First-principles data

SnGeTe2 in R3m, #160, temperature: 300, bands: hse06, carriers: holes, doping: 19 by AMSET without the carriers' screening of phonons (r2SCAN's bands fitted to HSE06's, with spin-orbit coupling) -> share of polar phonons in the pure crystal's scattering of holes at 300 K 79 %, rate at which polar phonons scatter holes in the pure crystal at 300 K 16.9 per ps, conductivity with 10¹⁹ holes per cm³ at 300 K by AMSET 676 S/cm, Seebeck coefficient with 10¹⁹ holes per cm³ at 300 K by AMSET 161 μV/K
Pb2PoTe in Fd-3m, #227, temperature: 300, bands: hse06, carriers: holes, doping: 19 by AMSET without the carriers' screening of phonons (r2SCAN's bands fitted to HSE06's, with spin-orbit coupling) -> share of polar phonons in the pure crystal's scattering of holes at 300 K 92 %, rate at which polar phonons scatter holes in the pure crystal at 300 K 30.4 per ps, conductivity with 10¹⁹ holes per cm³ at 300 K by AMSET 771 S/cm, Seebeck coefficient with 10¹⁹ holes per cm³ at 300 K by AMSET 311 μV/K